Computed values

vacancy-ordered double perovskite Cs2SnCl6 (Fm-3m), (111) surface, 12.4 Å film | revTPSS | conduction band minimum below the vacuum level: 3.7 eV
Al5PAs4 (Cm), (010) surface, 8.0 Å film | PET-MAD-S 1.6 (machine-learned potential) | surface energy γ: 0.9 J m⁻²